First-principles data

With transition-state theory on rev-vdW-DF2//r2SCAN+rVV10, we obtain for the reaction HfCp(NMe2)3 → C11H22HfN3* + H* (by C-H scission; HfCp(NMe2)3 = (cyclopentadienyl)tris(dimethylamido)hafnium) at a full inhibitor layer of ethanethiol (bound by EtSH → C2H5S* + ½ H2; 6.1 per nm²), less one molecule per cell, on bare W(110) (1.48 nm² cell, gas at 10 Pa) (remark: not checked against measurements; with estimated vibrations) an activation energy for reaction out of the adsorbed state from the Arrhenius equation at 250 °C of 0.69 eV, a log10 of the first-order rate constant for reaction of the adsorbed species, in s⁻¹, at 250 °C of 1.6 and a base-10 logarithm of the reactive sticking coefficient, 250 °C of -15.4.
With r2SCAN+rVV10, we obtain for polar orthorhombic (Pca21) HfO2 with Al on 12.5% of the cation sites, Ce on 6.25% of the cation sites and compensating vacancies on 3.12% of the O sites (stress-free, one quasi-random Hf26Al4Ce2O62 cell) a mean Born charge of aluminum of 3.36 e, a mean Born charge of hafnium of 5.14 e, a mean Born charge of cerium of 5.34 e and a mean Born charge of oxygen of -2.54 e.
Calculations on a loss peak (mostly the O-H stretch of OH bonded to two Al; the higher in wavenumber of 2 such) in the infrared difference spectrum (after less before, reacting groups only, field normal to the surface, 20 cm-1 line width) of the step O-H* + HfCl4 → O-HfCl3* + HCl on hydroxylated α-Al₂O₃(0001) (15.3 bridging OH/nm²) (simulation cell of 1.4 nm²) with r2SCAN+rVV10 (remark: such values missed their lab check in r2SCAN+rVV10; the product may have lower forms) yield a harm. freq. of 3865 cm-1.
With HSE06 (relaxed in HSE06), we obtain for an interstitial O₂ molecule in a-InGaZnO of composition In:Ga:Zn = 1:1:4 (next to a void, where at charge 0 it settles as triplet-state O₂, both O atoms lacking metal bonds, Fermi level at the bottom of the conduction band, O₂ gas as the reference state) (remark: a learned potential made the glass; not checked against measurements, and a related check on crystals missed; without dispersion; one site in one model) an energy of formation for charge state 0 of 0.49 eV, an energy of formation for charge state -1 of -0.33 eV and an energy of formation for charge state -2 of -0.63 eV.